optB86b-vdW run on BaZrO3 (BZO) (#140), +6.75% [110]/[001] shear strain finished: computed VBM–CBM gap = 2.97 eV; vs experiment: unstrained BaZrO3 (cubic perovskite, Pm-3m): band gap 5.3 eV
mBEEF run on 4H-elemental silver (#194), uniaxial strain ∥ [0001]: -3%, transverse dimensions constant finished: computed VBM–CBM gap = 0.00 eV; vs experiment: unstrained Ag (phase not stated): band gap 0 eV (a metal, no gap)
MS0 run on Hf5Te4 (#87) finished: computed VBM–CBM gap = 0.00 eV
PBEsol run on Ga4Au3NiCa2 (#115), under biaxial strain of +3.6% in the (100) plane finished: computed VBM–CBM gap = 0.00 eV
optB88-vdW run on InNiPtMg (#216) finished: computed VBM–CBM gap = 0.00 eV
r2SCAN run on Zr2Hf2C3N (R-3m) finished: computed VBM–CBM gap = 0.00 eV
HSE06 run on Co2RuTa (#139), under biaxial strain of +1.6% in the (001) plane finished: computed VBM–CBM gap = 0.00 eV
BLYP run on ilmenite-type VCuO3 (#148), +4.5% [0001] uniaxial strain finished: computed VBM–CBM gap = 0.77 eV
HSE06 run on In2HoO4Cl (#123) (remark: doubtful) finished: computed VBM–CBM gap = 1.51 eV
HISS run on Co3V (#194), under biaxial strain of -3% in the (10-10) plane finished: computed VBM–CBM gap = 0.00 eV
HSE06+D3(BJ) run on GeI3F (#62), at 4.5 GPa finished: computed VBM–CBM gap = 2.66 eV
MN15 run on Cd5MgTe6 (#156) finished: computed VBM–CBM gap = 2.54 eV
HISS run on PbGe3SSe3 (Cm), -2.25% uniaxial strain along [010] finished: computed VBM–CBM gap = 0.60 eV
HSE06 run on CuAlSSe (C2) finished: computed VBM–CBM gap = 2.67 eV
r2SCAN run on Na2TlAsO4 (I-42m), on the lattice of Na2TlPO4 finished: computed VBM–CBM gap = 3.60 eV
HSE06 run on LiNbO3 (LN) (#160) finished: computed VBM–CBM gap = 4.32 eV; vs experiment: LiNbO3 (R3c): band gap 4.19 eV (ultraviolet reflectivity)
HSE06 run on BaCu2O2 (I41/amd), +3% biaxial strain in the (110) plane, other dimensions held finished: computed VBM–CBM gap = 2.86 eV
r2SCAN run on Pb2Al4PtSc2 (#139) finished: computed VBM–CBM gap = 0.00 eV
DSH run on C6H11F6N2P (#14), at 2 GPa finished: computed VBM–CBM gap = 8.28 eV
HSE06 run on AlRb3F6 (#87) finished: computed VBM–CBM gap = 8.38 eV
HSE06+D3(BJ) run on C4Br4S3 (#2) finished: computed VBM–CBM gap = 2.50 eV
LDA run on ZnLiBN2 (#119) finished: computed VBM–CBM gap = 2.12 eV
HSEsol run on Al6Te2Se3S (#156), under biaxial strain of +2% in the (0001) plane finished: computed VBM–CBM gap = 1.65 eV
PBEsol run on CoRh3Cu4Al8 (Imm2), +1.5% biaxial strain in the (001) plane, other dimensions held finished: computed VBM–CBM gap = 0.00 eV